First-principles data

formula; symmetry; functional; remark; formation energy referenced to the Amm2 phases of Sn₅Si₃ and Pb₅Si₃ [meV per atom]
Pb3 Si3 Sn2; Amm2; r2SCAN meta-GGA; doubtful: the cell and its end members may not have kept one structure; 41.41